amorphous In-Ga-O with In:Ga = 1:5, In atom (with a share of the trapped electrons; neighbours O at 2.14, 2.16, 2.29 and 2.41 Å; nearest metal Ga at 2.66 Å; 1.81 Å from the defect) at an O vacancy (charge 0; the missing O was bonded to 1 In and 2 Ga; nearest metals In at 1.8 Å, Ga at 1.8 Å, Ga at 3.0 Å, Ga at 3.1 Å and Ga at 3.5 Å) by HSE06 ΔSCF on r2SCAN geometries (remark: not checked against measurements; a learned potential made the glass) → In 3d core-level binding energy shift relative to the In average in the defect-free film -0.20 eV